Computed values

formula  space group  method  net magnetic moment μ [Bohr magnetons per atom]
PdPtGe2  P21/m  DFT (r2SCAN)  0.00
Bi$_2$CaNa  P4/mmm  DFT (r2SCAN)  0.00
GeSb4Se4  P-3m1  r²SCAN+rVV10  0.00
barium sulfite  P2$_1$/m  DFT (r2SCAN)  0.00